With DFT-r2SCAN, we obtain for ZrTi2CuN (P4/mmm) an interband part of Im ε(ω) at a photon energy of 3 eV of 12 and an interband part of Im ε(ω) at a photon energy of 5 eV of 8.2. Calculations on Ni₅TeZn (P4/mmm, #123) with DFT-r2SCAN yield an interband part of Im ε(ω) at a photon energy of 0.5 eV of 96, an interband part of Im ε(ω) at a photon energy of 0.75 eV of 113, an interband part of Im ε(ω) at a photon energy of 1 eV of 85, an interband part of Im ε(ω) at a photon energy of 1.25 eV of 55, an interband part of Im ε(ω) at a photon energy of 1.5 eV of 33 and an interband part of Im ε(ω) at a photon energy of 2 eV of 19. With DFT-r2SCAN, we obtain for Cr₃MoN (Pm3̄m, #221) an interband part of Im ε(ω) at a photon energy of 3 eV of 23 and an interband part of Im ε(ω) at a photon energy of 5 eV of 11. Calculations on IMnO₂ (R3̄m, #166) with r2SCAN+U yield an interband part of Im ε(ω) at a photon energy of 0.5 eV of 14, an interband part of Im ε(ω) at a photon energy of 0.75 eV of 18, an interband part of Im ε(ω) at a photon energy of 1 eV of 20, an interband part of Im ε(ω) at a photon energy of 1.25 eV of 13, an interband part of Im ε(ω) at a photon energy of 1.5 eV of 9.5 and an interband part of Im ε(ω) at a photon energy of 2 eV of 1.6. Calculations on Al₄Ga₃Zn₂ (C2/m, #12) with DFT-r2SCAN yield an interband part of Im ε(ω) at a photon energy of 3 eV of 6.3 and an interband part of Im ε(ω) at a photon energy of 5 eV of 1.1. With DFT-r2SCAN, we obtain for Ti2RhPd5 (Pbam) an interband part of Im ε(ω) at a photon energy of 3 eV of 28 and an interband part of Im ε(ω) at a photon energy of 5 eV of 6.5. Calculations on CoGaIrTi (F4̄3m, #216) with DFT-r2SCAN yield an interband part of Im ε(ω) at a photon energy of 0.5 eV of 33, an interband part of Im ε(ω) at a photon energy of 0.75 eV of 25, an interband part of Im ε(ω) at a photon energy of 1 eV of 12, an interband part of Im ε(ω) at a photon energy of 1.25 eV of 11, an interband part of Im ε(ω) at a photon energy of 1.5 eV of 15 and an interband part of Im ε(ω) at a photon energy of 2 eV of 14. Calculations on Ag₆Mg (R3̄m, #166) with DFT-r2SCAN yield an interband part of Im ε(ω) at a photon energy of 3 eV of 0.68 and an interband part of Im ε(ω) at a photon energy of 5 eV of 3.6. Calculations on Ba₂Ga₄Ge₃In (P4̄m2, #115) with DFT-r2SCAN yield an interband part of Im ε(ω) at a photon energy of 3 eV of 18 and an interband part of Im ε(ω) at a photon energy of 5 eV of 5.9. With r2SCAN+rVV10, we obtain for Sr2CaLaS4 (P2/m) an interband part of Im ε(ω) at a photon energy of 0.5 eV of 0.08, an interband part of Im ε(ω) at a photon energy of 0.75 eV of 0.32, an interband part of Im ε(ω) at a photon energy of 1 eV of 1.2, an interband part of Im ε(ω) at a photon energy of 1.25 eV of 0.57, an interband part of Im ε(ω) at a photon energy of 1.5 eV of 0.34 and an interband part of Im ε(ω) at a photon energy of 2 eV of 0.73. Calculations on AlPd₄Sn₃Sr₂ (P4̄m2, #115) with DFT-r2SCAN yield an interband part of Im ε(ω) at a photon energy of 0.5 eV of 79, an interband part of Im ε(ω) at a photon energy of 0.75 eV of 45, an interband part of Im ε(ω) at a photon energy of 1 eV of 26, an interband part of Im ε(ω) at a photon energy of 1.25 eV of 20, an interband part of Im ε(ω) at a photon energy of 1.5 eV of 15 and an interband part of Im ε(ω) at a photon energy of 2 eV of 11. Calculations on B₂Ru₅Sc₂Si (P4/mbm, #127) with DFT-r2SCAN yield an interband part of Im ε(ω) at a photon energy of 0.5 eV of 87, an interband part of Im ε(ω) at a photon energy of 0.75 eV of 44, an interband part of Im ε(ω) at a photon energy of 1 eV of 30, an interband part of Im ε(ω) at a photon energy of 1.25 eV of 18, an interband part of Im ε(ω) at a photon energy of 1.5 eV of 13 and an interband part of Im ε(ω) at a photon energy of 2 eV of 14. Calculations on Y2ON (C2/c) with DFT-r2SCAN yield an interband part of Im ε(ω) at a photon energy of 0.5 eV of 27, an interband part of Im ε(ω) at a photon energy of 0.75 eV of 7.8, an interband part of Im ε(ω) at a photon energy of 1 eV of 2.8, an interband part of Im ε(ω) at a photon energy of 1.25 eV of 1.4, an interband part of Im ε(ω) at a photon energy of 1.5 eV of 0.78 and an interband part of Im ε(ω) at a photon energy of 2 eV of 0.44. With r2SCAN+rVV10, we obtain for AuBi (Fm-3m) an interband part of Im ε(ω) at a photon energy of 3 eV of 6.8 and an interband part of Im ε(ω) at a photon energy of 5 eV of 3.4. Calculations on MnMoPt₆ (P4/mmm, #123) with DFT-r2SCAN yield an interband part of Im ε(ω) at a photon energy of 3 eV of 25 and an interband part of Im ε(ω) at a photon energy of 5 eV of 6.5. With DFT-r2SCAN, we obtain for AuCuNi₂Zn₄ (R3̄m, #166) an interband part of Im ε(ω) at a photon energy of 0.5 eV of 95, an interband part of Im ε(ω) at a photon energy of 0.75 eV of 27, an interband part of Im ε(ω) at a photon energy of 1 eV of 11, an interband part of Im ε(ω) at a photon energy of 1.25 eV of 8.8, an interband part of Im ε(ω) at a photon energy of 1.5 eV of 9.4 and an interband part of Im ε(ω) at a photon energy of 2 eV of 7.3.